the study of adsorption in BEEF-vdW (on RPBE's structures) predicts that a (221)-oriented Mn3Ni5 surface (Cmmm) has a BEEF-vdW error estimate for E_ads(H) of 0.07 eV.